When an O vacancy holding one H in amorphous In-Sn oxide (In:Sn = 9:1) (mean over sites) is calculated with HSE06 (remark: a learned potential made the glass; not checked against measurements), the reaction energy per H for filling the vacancy from H2 gas (negative = favorable), charge state 0 when empty and +1 when filled, Fermi level at the CBM is -0.78 eV and the reaction energy per H for filling the vacancy from H2 gas (negative = favorable), charge state +2 when empty and +1 when filled, Fermi level at the CBM is 0.16 eV.
When H_O (one H on an O site) in amorphous Al-Sn-Zn oxide with Al:Sn:Zn = 1:2:4 (averaged across sites) is calculated with HISS (remark: a learned potential made the glass; not checked against measurements), the reaction energy per H for filling the vacancy from H2 gas (negative = favorable), charge state 0 when empty and +1 when filled, Fermi level at the CBM is 0.02 eV and the reaction energy per H for filling the vacancy from H2 gas (negative = favorable), charge state +2 when empty and +1 when filled, Fermi level at the CBM is -1.01 eV.
When two H trapped at one O vacancy in amorphous Ga–Zn–O with an Ga:Zn cation ratio of 1:5 (averaged across sites) is calculated with HISS (remark: a learned potential made the glass; not checked against measurements), the reaction energy per H for filling the vacancy from H2 gas (negative = favorable), charge state 0 when empty and 0 when filled, Fermi level at the CBM is -0.23 eV and the reaction energy per H for filling the vacancy from H2 gas (negative = favorable), charge state +2 when empty and 0 when filled, Fermi level at the CBM is -0.99 eV.
When an O vacancy holding one H in amorphous In-Mg oxide (In:Mg = 5:1) (mean over sites) is calculated with DD-PBE0 (remark: a learned potential made the glass; not checked against measurements), the reaction energy per H for filling the vacancy from H2 gas (negative = favorable), charge state 0 when empty and +1 when filled, Fermi level at the CBM is -0.32 eV and the reaction energy per H for filling the vacancy from H2 gas (negative = favorable), charge state +2 when empty and +1 when filled, Fermi level at the CBM is -0.30 eV.